Calculated properties

formula; space group; functional; bulk modulus [GPa]
YPtSn; Pnma; r²SCAN; 119